Calculated properties

Q: What does DFT-HSE06 give for cubic InCl [Fm3̄m]?
A: The calculated band gap is 1.9 eV.